At the r2SCAN meta-GGA level, In2GaF5 [P4/mmm] shows a formation energy of -2.31 eV per atom.

According to r2SCAN with independent particles and HSE06's gap, where absorption reaches 1 per μm, RhVO4 [P21] (gap: HSE06, wavelength: 589, thickness: 500) (remark: by direct transitions alone, 0.12 eV above the indirect gap) has a photon energy at which absorption reaches 1 per μm of 1.55 eV.